Calculated properties

PBEsol gives SnGe (R-3m) a volume of 28.5 Å³/atom.
PBEsol gives Mg₄Sn₃SiN₈ (No. 156) a volume of 13.1 Å³/atom.
r2SCAN predicts that RuPt (No. 31) has a volume of 14.5 Å³/atom.
SevenNet-0 (machine-learned potential) predicts that Nb₃SbO₁₀ (No. 8) has a volume of 14.8 Å³/atom.